Calculated properties

1. Mg3 O4 Zn1 (space group R-3m, no. 166), uniaxial [1-100] strain of +0.8%: PET-MAD-S 1.6+D3(BJ) (machine-learned potential) cell volume per atom 9.3 Å3/atom
2. Mn1 Ti3 (space group Immm, no. 71): r2SCAN+rVV10 cell volume per atom 15.0 Å3/atom